Simulation summary

beta-Si3N4, pair made of a B dopant on a Si site and a Mg dopant on a Si site (B_Si–Mg_Si), charge 0, spin 1/2, about C1 symmetry, nucleus: N with 1 N at 1.44 Å and 3 Si at 1.88 to 2.03 Å, 1.44 Å from the atom with the most spin
functional: r²SCAN on HSE06 geometries
quadrupole coupling eQVzz/h of ¹⁴N: 3.99 MHz
net spin on the atom (in its Voronoi cell): 0.049 electrons

wurtzite GaN (P63mc), interstitial W, charge +1, spin 1/2, about Cs symmetry, nucleus: N with 3 Ga at 1.96 to 2.00 Å and 1 W at 2.15 Å, 2.15 Å from the atom with the most spin, mean of 2 alike
functional: r²SCAN on HSE06 geometries
quadrupole coupling eQVzz/h of ¹⁴N: -0.87 MHz
net spin on the atom (in its Voronoi cell): 0.069 electrons

h-BN, pair made of a N-on-B antisite and an interstitial H atom (N_B–H_i), at the measured lattice, charge 0, spin 1/2, about Cs symmetry, nucleus: N with 1 H at 1.00 Å and 2 B at 1.42 Å, 2.41 Å from the atom with the most spin
functional: PBEsol on HSE06 geometries
remark: the sign means little, as η is near 1
quadrupole coupling eQVzz/h of ¹⁴N: 1.56 MHz

w-AlN, pair made of a C dopant on a N site and a Mg dopant on an Al site (C_N–Mg_Al), charge 0, spin 1, about Cs symmetry, nucleus: N with 4 Al at 1.89 to 1.90 Å, 2.94 Å from the atom with the most spin
functional: r²SCAN on HSE06 geometries
remark: the ground state is unsure
quadrupole coupling eQVzz/h of ¹⁴N: 0.17 MHz
net spin on the atom (in its Voronoi cell): 0.043 electrons